Computed values

Task: estimate the hybrid DFT (HSE06) result for a neutral O vacancy (site 5 of 5) in Al2Ge2O7 (P21/m) (44-atom cell, from the pure elements).
Answer: formation energy 4.0 eV

Task: estimate the hybrid DFT (HSE06) result for Ag substituting for Sn in Ti2Sn (P63/mmc) (1 in 12).
Answer: mean density of states in a window of roughly ±0.4 eV centred on EF 0.524 states/eV per atom

Q: What does optB86b-vdW give for a neutral Pd-on-Te antisite in Pd₇Te (#225) (cell size N_atoms = 32)?
A: The mean density of states in a window of roughly ±0.4 eV centred on EF is 1.410 states/eV per atom.

Task: estimate the optB88-vdW result for the (112̄0) face of InPt₂Ba (#194) (11.6-Å-thick slab) (remark: doubtful).
Answer: mean density of states in a window of roughly ±0.2 eV centred on EF 0.533 states/eV per atom

Task: estimate the WC result for Mn at the Fe position (next to 8 Fe) in Fe₅Si₃ (#229) (Mn doping level: 5%).
Answer: mean density of states in a window of roughly ±0.4 eV centred on EF 0.535 states/eV per atom, spin polarisation of the electronic states near the Fermi level 39.88 %, net μ_spin per cell 14.58 μB and maximum spin magnetic moment on a single atom 2.538 μB

Task: estimate the DFT-PBEsol result for CaSr₂O₃ (#164).
Answer: electron effective mass 0.52 m_e

Task: estimate the hybrid DFT (HSE06) result for a neutral F-site vacancy (site 1 of 2) in BiRb₂CsF₆ (#146) (cell size N_atoms = 40).
Answer: calculated maximum gap around the Fermi energy 2.995 eV, calculated energy of the lowest unoccupied state relative to the highest occupied state 1.837 eV, net μ_spin per cell 1 μB and maximum spin magnetic moment on a single atom 0.180 μB

Task: estimate the HSE06+D3(BJ) result for P at the Se position (site 1 of 4) in Sn₃HfSe₈ (#2) (sublattice concentration 1/16).
Answer: calculated energy of the lowest unoccupied state relative to the highest occupied state 0.076 eV, net μ_spin per cell 1 μB and maximum spin magnetic moment on a single atom 0.358 μB

Q: What does DFT (r2SCAN) give for ScHf2N3 (P-3m1)?
A: The cell parameter a is 3.193 Å and the lattice constant c is 7.817 Å.

Task: estimate the OFR2 result for a neutral Zr-site vacancy (site 1 of 4) in Zr₄Hf₃CN₆ (#1) (cell size N_atoms = 28).
Answer: mean density of states in a window of roughly ±0.4 eV centred on EF 0.258 states/eV per atom

Task: estimate the N12 result for Pd₄InSb₃ (#44).
Answer: mean atomic volume 20 Å³/atom

Q: What does DFT (r2SCAN) give for the (101) surface of V5Pt4Ni (P4/mmm) (7.9 Å film)?
A: The work function φ is 4.5 eV.